According to GFN1-xTB (tight binding), Ga2AlP2As in P3m1 has a B0 of 62 GPa.